At the r²SCAN+rVV10//rev-vdW-DF2 level, Me-amd adsorbed on Ru(10-15) precovered with 13.3 O per nm² (1.35 nm² cell, Me-amd: N,N'-dimethylacetamidinate) (remark: the same calculation in rev-vdW-DF2 missed its lab check on clean surfaces; the layer rearranges into a higher form than its reference, and a lower one may exist; the search may have missed a lower arrangement of the layer) shows a reaction energy to form it from the gases CH4, NH3 and H2 of 3.22 eV and a ΔΔE_ads vs. clean surface (positive = weaker binding) of 0.99 eV.
According to r²SCAN, Ga-substituted wurtzite Zn0.67Mg0.33O (cation-site fraction 4.17%) with compensating cation vacancies (cation-site fraction 2.08%) (stress-free, one quasi-random Zn29Mg16Ga2O48 cell, single domain) (remark: not checked against measurements) has an elastic stiffness C11 of 198 GPa, an elastic stiffness C12 of 113 GPa, an elastic stiffness C13 of 98 GPa, an elastic stiffness C33 of 180 GPa and an elastic stiffness C44 of 43 GPa.
According to r²SCAN, Sc-Mo co-doped m-HfO2 (P21/c), 6.25 cat% Sc and 3.12 cat% Mo (stress-free, one quasi-random Hf29Sc2MoO64 cell) (remark: not checked against measurements) has a min(apc, bpc, cpc) of 5.106 Å, an intermediate edge length of the pseudocubic cell of 5.173 Å and a longest edge of the pseudocubic cell of 5.292 Å.
At the r²SCAN level, an O atom (bonded to 1 In and 2 Ga; 2.66 Å from the defect) at an O vacancy holding two H (charge 0; as two H on metals; the missing O was bonded to 3 In; nearest metals In at 1.9 Å, In at 2.1 Å, In at 2.3 Å, In at 3.1 Å and Ga at 3.4 Å) in amorphous In-Ga-Zn-O (In:Ga:Zn = 2:1:1) (remark: not checked against measurements; a learned potential made the glass; with the core hole its sign may differ) shows an initial-state ΔBE(O 1s) vs. the O mean in the defect-free film of 0.02 eV and an initial-state O 1s core-level shift (CLS) from the same atom's binding energy in the pristine structure of 0.02 eV.
According to HSE06 ΔSCF on r²SCAN+rVV10 geometries, a C atom (in a molecule with no bond to the surface; bonded to 2 H, N and C; one of 4 alike) of intact adsorbed Zr(NEtMe)4 on silanol-terminated SiO2 (α-cristobalite, (101) face) with 4.9 single ≡Si–OH sites per nm² (coverage 0.61 per nm²) (remark: its lab check passed, but had no case like this; at best metastable, as a reacted form is lower) has a C 1s core ionization energy (relative to the vacuum level of the surface with no adsorbate, calibrated using one experimental peak) of 290.98 eV.
At the harmonic transition-state theory on rev-vdW-DF2 level, the reaction MoH2Cp2* → MoH2(cyclo[CCHCHCHCH])(Cp)* + H* on Mo(110) (remark: this method missed its lab check on barriers; an adsorbate's ring lies on the surface, and has nearly left its metal; it probably has a faster way to split) shows a decadic logarithm of the forward rate coefficient in s⁻¹ at 200 °C of 4.4, a decadic logarithm of the forward rate coefficient in s⁻¹ at 300 °C of 6.0, a decadic logarithm of the forward rate coefficient in s⁻¹ at 400 °C of 7.0 and a log10 of the reverse reaction rate per site in s⁻¹ at unit coverages and 300 °C of -1.0.
At the r²SCAN+rVV10 level, one Cd atom on free-standing monolayer 1H-MoTe2 with two Te vacancies, one in each face and as close as they can be (where it lands, in a periodic sheet of 61 atoms) shows a HOMO energy relative to the vacuum level on the atom's side of -4.74 eV and a lowest unoccupied eigenvalue aligned to the electrostatic vacuum potential on the atom's side of -4.09 eV.
At the LDA on PBEsol geometries level, randomly distributed N interstitials in Al3Ru2 (I4/mmm, No. 139) (6.0 per 100 lattice sites) shows a DOS at EF of 0.16 states/(eV atom).
At the HSE06 on r²SCAN geometries level, an H atom (neighbours Ga at 1.55 Å (which has 3 O), Zn at 1.93 Å (4 O), Zn at 2.15 Å (4 O); nearest O at 2.33 and 2.37 Å) at an O vacancy with one H 3.9 Å away (charge -1; as H on metal; the missing O was bonded to 2 Ga and 2 Zn; the metals nearest to the vacant site are Ga at 1.4 Å, Ga at 1.7 Å, Ga at 2.1 Å, Ga at 3.0 Å and Ga at 3.6 Å) in amorphous ternary oxide containing gallium and zinc in a mole ratio of 5 to 1 (remark: such values missed their lab check, which had only other elements; a learned potential made the glass; metals trap two of the electrons) shows a C_Q(²H) of 0.085 MHz and a quadrupole asymmetry parameter η of 0.26.
At the HSE06 on r²SCAN+rVV10 geometries level, antipolar orthorhombic (Pbca) HfO2 with S on 6.25% of the anion sites (stress-free, Hf32O60S4 cell) (remark: not checked against measurements) shows a total energy relative to the ferroelectric orthorhombic phase (Pca21) of -29.5 meV per formula unit.
According to PBEsol ΔSCF on HSE06 geometries, an Al atom (bonded to 3 O at 1.81 to 1.96 Å and 1 Al at 2.66 Å; 1.3 Å from the defect's centre; 4.6 Å into the amorphous Al2O3 from the interface) at an O vacancy (charge 0; 3.8 Å into the amorphous Al2O3 from the interface) in a stack of Al2O3 film on the Si(001) substrate (remark: atoms' shifts narrowly missed their lab check; one small model of the interface; includes a wider rearrangement of the stack; the frozen core made Al's shifts 12% off in test molecules) has an Al 2p CLS vs. mean BE inside defect-free a-Al2O3 of -0.61 eV, an initial-state Al 2p CLS vs. the mean line of the defect-free a-Al2O3 interior of -0.06 eV and a ΔBE(Al 2p), final-state component, w.r.t. avg. BE inside defect-free a-Al2O3 of -0.55 eV.
According to DD-RSH-CAM, the point defect Ni_Mg in ZnMgO2 (Pmc21, No. 26) (an ordered alloy) (remark: this charge state isn't settled) has a nearest-neighbour distance dNN of Ni (neighbour: O), charge +4 of 1.85 Å, a displacement of Ni from the lattice site in charge state +4 of 0.03 Å, a nearest-neighbour distance dNN of Ni (neighbour: O), charge +2 of 1.85 Å, a displacement of Ni from the lattice site in charge state +2 of 0.01 Å, a nearest-neighbour distance dNN of Ni (neighbour: O), charge +1 of 1.85 Å and a displacement of Ni from the lattice site in charge state +1 of 0.01 Å.
At the r²SCAN + defect scattering theory level, the C_i-V_Al complex in LiAl3 (Pm-3m, No. 221) (in a hole beside the vacant site) (remark: not checked against measurements) shows a specific residual resistivity (dilute limit) of 11.8 μΩ cm per at.%.
At the r²SCAN level, the 19 O atoms (those within 4 Å of the defect) at an O vacancy with one H 2.3 Å away (charge -1; as H on metal; the missing O was bonded to 3 In and 1 Ga; the metals nearest to the vacant site are In at 1.9 Å, In at 1.9 Å, Ga at 2.1 Å, In at 2.6 Å and Ga at 3.6 Å) in amorphous InGaZnO4 (a-InGaZnO4) (remark: not checked against measurements; a learned potential made the glass; it may ionize in a larger cell; metals trap two of the electrons, and in HSE06 such forms are almost never as stable as charge +1; without the cell's charged background, about 0.2 eV higher per unit of positive charge) shows a mean O 1s binding energy shift in the initial-state approximation, relative to the same atoms without the defect of 0.06 eV.
At the r²SCAN level, the point defect B_Mg in rock-salt magnesia (charge +1, C3v symmetry, local vibrational mode: the highest of 3, 2-fold degenerate) shows a fraction of the mode's kinetic energy localized on the defect's B atom of 0.74, a proportion of the vibrational mode's kinetic energy carried by an O neighbour 1.41 Å away from the B of the defect (greatest share of 3 such neighbours) of 0.08, a kinetic energy distribution (KED) fraction for the 2nd most contributing of 3 O atoms located 1.41 Å from the defect B of 0.08 and a fraction of the mode's kinetic energy on an O atom 1.41 Å from the defect's B (3rd largest fraction among 3 such atoms) of 0.07.
At the HSE06 (partly with r²SCAN force constants) + T-matrix and Boltzmann transport level, a vanadium substitutional on silicon in β-trisilicon tetranitride (charge +1, no free-carrier scattering, 1e20 defects/cm³, averaged over directions) (remark: the same calculation in r2SCAN missed its lab check on dopants that give free carriers; this method makes the pure crystal's conductivity far too high) shows a κL (300 K, defect mass perturbation only) of 161 W/m·K.
According to r²SCAN+rVV10, SrZrO3 perovskite with 2 Na on Sr sites and 1 oxygen vacancy per 8 f.u. (lowest arrangement found, stress-free, space group Pm, pseudocubic axes a ≤ b ≤ c) (remark: this method missed its lab check; the cell is polar, so this may be a frozen ferroelectric's response; its force constants are noisier than usual) has a frequency of the soft mode polarized along a of 83 cm-1, a soft-mode frequency along the b axis of 219 cm-1, a wavenumber of the soft transverse optical phonon polarised along c of 104 cm-1, a proportion of the ionic dielectric response along a arising from the soft phonon of 0.12, a fraction of the b-axis ionic permittivity due to the soft mode of 0.14 and a relative contribution of the soft mode to the lattice dielectric constant along c of 0.11.
According to HSE06 ΔSCF on r²SCAN+rVV10 geometries, an O atom (in H2O, which has no bond to the surface; bonded to 2 H) of reacted H2O2 (split into H2O (with no bond to the surface) and O (on Si)) on Cl-capped Si(111) with Cl bonded 1:1 to the top-layer Si atoms (coverage 0.87 per nm²) (remark: other products may be lower) has an O 1s core ionization energy (relative to the vacuum level of the surface with no adsorbate, calibrated using one experimental peak) of 537.96 eV.
At the RPBE level, a single Mg adatom at an A step (with a square microfacet) of Rh(111) (remark: the same calculation in r2SCAN+rVV10 missed its lab check on metal adatoms) shows an E_ads at the step foot (vs. free atom, negative = bound) of -2.881 eV.
According to r²SCAN+rVV10, a free-standing (101) film of 8 cation layers cut from polar orthorhombic (Pca21) HfO2 (polar axis c, with 1 × (O replaced by NH) on each face per 36 Å² cell) (remark: not checked against measurements; includes the effect of the field from its faces' net charge; the bare film is only metastable; it may have no barrier to the lower form; only metastable) has an energy per O-to-NH exchange on the clean film by reaction with NH3 and loss of H2O (products minus reactants) of 0.945 eV.
At the r²SCAN on HSE06 geometries level, the N_O-Ta_Hf complex in hafnium zirconate (HfZrO4) (Pc, No. 7) (polar orthorhombic phase, Hf and Zr in alternate (001) planes, charge +1, spin 1/2, on the O site with 2 Hf and 1 Zr at a mean 2.11 Å, about C1 symmetry, nucleus: Zr with 6 O at 2.03 to 2.26 Å and 1 N at 2.28 Å, 2.28 Å from the atom with the most spin) (remark: hardly checked against measurements for such a metal; this charge is never the stable one; the isotropic part is numerically unsure by about 3 MHz; the isotropic part lacks core polarization; in a test radical the isotropic part was over 25% off the all-electron value) shows a ⁹¹Zr isotropic hyperfine coupling constant of 9.79 MHz.
According to BEEF-vdW on rev-vdW-DF2 geometries, an ordered monolayer of the alkyne C20H38 (R-C≡CH → RCC* + ½ H2, R = octadecyl) on adsorbate-free Pt(111) surface (3.75 molecules per nm², 1 per cell) (remark: this kind of calculation missed its lab check; such changes were mostly too negative) has a ΔΦ of -2.19 eV.
According to LAK on r²SCAN geometries, an In atom (bonded to 5 O; 3.86 Å from the defect) at an O vacancy holding two H (charge 0; as two H on metals; the missing O was bonded to 2 Ga and 1 Zn; nearest metals Ga at 1.6 Å, Ga at 2.1 Å, Zn at 2.1 Å, Ga at 3.2 Å and In at 3.5 Å) in amorphous In-Ga-Zn oxide (In:Ga:Zn = 10:1:1) (remark: such values missed their lab check, which had only other elements; a learned potential made the glass; includes a lasting rearrangement of the glass) has a quadrupole coupling constant C_Q of ¹¹⁵In of -230 MHz.
According to r²SCAN+rVV10, the ligand transfer F* + NbCl5 → Cl* + NbFCl4, which hands Cl to a top Al atom (originally bonded to 6 F) on sixfold-coordinated site on the α-AlF3 (01-12) surface (1.92 nm² cell) (remark: this method missed its lab check on barriers; a higher saddle may lie on the way; a lower path may exist; a more strongly bound state lies off this path) has an overall barrier including desorption (largest rise from any state to a later one) of 1.91 eV.